{"compound": "a-InGaZnO4 obtained at a quenching rate of 270 K ps⁻¹", "system": "In atom (bonded to 5 O; to 6 O without the defect; 2.73 Å from the defect) at an O vacancy (charge 0; the missing O was bonded to 2 In, 1 Ga and 1 Zn; nearest metals Zn at 1.8 Å, In at 1.9 Å, In at 2.7 Å, Ga at 3.3 Å and Ga at 3.5 Å)", "method": "r2SCAN", "remark": "not checked against measurements; a learned potential made the glass; includes a lasting rearrangement of the glass; with the core hole its sign may differ", "initial-state In 1s core-level binding energy shift relative to the In average in the defect-free film [eV]": 0.34, "In 1s binding energy shift in the initial-state approximation, relative to the same atom without the defect [eV]": 0.00}
{"compound": "amorphous SiO2 with a methylated surface, used as a model of SiOCH, having 2.8 Si-CH3 and 1.4 OH per square nanometer", "system": "reaction O-H* + AlEt3 → O-AlEt2* + C2H6 (AlEt3 = triethylaluminium), 1.45 nm² cell", "method": "r²SCAN+rVV10", "remark": "one patch of a glass that a learned potential made; the slab may have a lower form", "d_TS(H–C) of the bond formed in the reaction [Å]": 1.60, "d_TS(Al–O) of the bond formed in the reaction [Å]": 1.94, "d_TS(O–H) of the bond cleaved in the reaction [Å]": 1.10, "d_TS(Al–C) of the bond cleaved in the reaction [Å]": 2.08, "lower bound on the imaginary frequency of the transition state [cm-1]": 761, "ΔE_ZPE of the transition state with respect to the isolated reactants [eV]": -0.03}